Simulation summary

formula; space group; system; functional; remark; result
Ca2Pt6Si3; P31m; As-on-Si substitution, 1 out of 9; BEEF-vdW; -; ΔE_sub 0.64 eV
(100)-oriented Ga4LaSc2 surface; Immm; 10.2 Å thick layer; WC; -; average DOS within approximately ±0.2 eV of the Fermi level 0.882 states/eV per atom
(010)-oriented AgBr4H2Rb surface; I222; 8.1 Å thick layer; HSE06; -; theoretical Eg^dir 4.630 eV
ClOTl; Pmmn; freestanding sheet, layer count 3; HSEsol; -; IP 8.39 eV
V4GaPb; P4/mmm; -; MS-PBEl; -; mean atomic volume 15.2 Å³/atom
Y2MnPt3Si4; P-4m2; -; PBEsol; -; average DOS within approximately ±0.4 eV of the Fermi level 0.540 states/eV per atom
(100)-oriented La3Mn2N5 surface; Immm; 7.2 Å thick layer; r²SCAN; not the ground state; "average DOS within approximately ±0.2 eV of the Fermi level 0.385 states/eV per atom; degree of spin polarisation around EF 23.61 %; maximum atom-resolved spin moment 3.160 Bohr magnetons"
(311)-oriented fluorite-type F2Ra surface; -; 9.5 Å thick layer; HSE06; -; "mean nearest-neighbour distance 2.590 Å; separation of the film's two opposite outermost atomic planes 8.308 Å; closest atom–atom distance 2.488 Å"
AsAu2O8P; C2; -; HSE06; -; mean atomic volume 15.3 Å³/atom
(100)-oriented AlGaPt2Sr surface; I-4m2; 4.2 Å thick layer; r2SCAN+SOC; doubtful; average DOS within approximately ±0.2 eV of the Fermi level 0.615 states/eV per atom
(101)-oriented Co2MgZr3 surface; P4/mmm; 5.9 Å thick layer; HSE06; -; "degree of spin polarisation around EF 6.55 %; maximum atom-resolved spin moment 1.502 Bohr magnetons"
ZrRhAs; F-43m; -; PBEsol+SOC; -; "theoretical widest gap in the density of states around EF 1.201 eV; theoretical energy gap between occupied and unoccupied states 1.201 eV"